Simulation summary

[DFT (LDA)] In₂Te (space group P3̄m1), (0001)-oriented surface, 5.5 Å thick: surface energy per unit area = 0.48 J/m2
[SevenNet-l3i5 (machine-learned potential)] PtCu2Al (space group I-4m2), (100) surface, 3.7 Å film: surface energy per unit area = 1.57 J/m2